Q: What does M05 give for Cu<sub>2</sub>TeBr<sub>6</sub> [R-3]?
A: The calculated band-gap energy is 3.54 eV.

Q: What does HSE06 give for MgLuNO [P4/mmm] (+3% equibiaxial strain in (110))?
A: The calculated band-gap energy is 2.09 eV.

Task: estimate the HLE17 result for ordered Ge<sub>0.125</sub>Si<sub>0.875</sub> [Cm] (-0.8% equibiaxial strain in (001)).
Answer: calculated band-gap energy 1.42 eV

Task: estimate the revTPSS result for VNb [P4/nmm].
Answer: calculated band-gap energy 0.00 eV

Task: estimate the HISS result for CaGeN [P4/nmm] (+1% [001] uniaxial strain).
Answer: calculated band-gap energy 0.00 eV

Q: What does HSE06 give for PdPtSi<sub>4</sub> [P4/mmm] (15 GPa)?
A: The calculated band-gap energy is 0.00 eV.

Task: estimate the mBJ result for HfGe4SiN8 [R3m].
Answer: calculated band-gap energy 2.63 eV

Task: estimate the PBEsol result for AgLa<sub>5</sub>S<sub>8</sub> [I-4].
Answer: calculated band-gap energy 1.39 eV